DFT results

Within r2SCAN+rVV10, Cu (110) on top of SnWO4 (010) is found to have a shortest interfacial contact distance of 2.42 Å and a dipole-induced potential shift at the interface of 0.532 eV. Within r2SCAN+rVV10, P63/mmc AlTi4N3(0001) on R-3 CaSnF6(01-12) is found to have a shortest interfacial contact distance of 2.11 Å and a dipole-induced potential shift at the interface of 0.930 eV. I4/m Zr5Te4(110) on P21/c La2SiO5(10-1) was studied in r2SCAN+rVV10, where its shortest interfacial contact distance equals 2.11 Å and its dipole-induced potential shift at the interface equals 1.10 eV. P-3m1 TiTe2(0001) on P42/m La2Pd2O5(100) was studied in r2SCAN+rVV10, where its shortest interfacial contact distance equals 2.01 Å and its dipole-induced potential shift at the interface equals 1.60 eV. Within r2SCAN+rVV10, Cmce P(010) on P-43m Cu3NbS4(110) is found to have a shortest interfacial contact distance of 2.29 Å. Within r2SCAN+rVV10, Ta (100) on top of La2Sn2O7 (100) is found to have a shortest interfacial contact distance of 1.98 Å. Li (110) on top of La2Zr2O7 (110) was studied in r2SCAN+rVV10, where its shortest interfacial contact distance equals 1.80 Å and its dipole-induced potential shift at the interface equals 1.18 eV. Within r2SCAN+rVV10, Co2FeGa (100) on top of PtP2 (100) is found to have a shortest interfacial contact distance of 2.12 Å and a dipole-induced potential shift at the interface of -0.990 eV. Within r2SCAN+rVV10, Co2B (110) on top of Sb2TeSe2 (0001) is found to have a shortest interfacial contact distance of 2.55 Å. Cu (111) on top of Sr3GaN3 (0001) was studied in r2SCAN+rVV10, where its shortest interfacial contact distance equals 2.10 Å and its dipole-induced potential shift at the interface equals 2.49 eV. NbAs2 (001) on top of ZnO (10-10) was studied in r2SCAN+rVV10, where its shortest interfacial contact distance equals 2.04 Å and its dipole-induced potential shift at the interface equals -0.484 eV. Within r2SCAN+rVV10, Pt (100) on top of Zn2SiO4 (21-31) is found to have a shortest interfacial contact distance of 2.03 Å and a dipole-induced potential shift at the interface of 0.456 eV.